Simulation summary

InCuHgSiS4 (I-4) / r²SCAN / density: 5.135 g/cm³ / average nearest-neighbor distance: 2.336 Å / unit cell dimension a: 6.451 Å / c: 8.318 Å / mean In-site bond distance (CN = 4): 2.663 Å
ordered Sn2Se1.5S1.5 (P2/m) / LDA / DOS within ~0.4 eV of EF: 0.384 states/eV per atom / mixing energy relative to Sn2Se3 and Sn2S3 in the R-3m structure: 7.180 meV per atom / highest Γ-point phonon frequency of the simulation cell: 260.1 cm⁻¹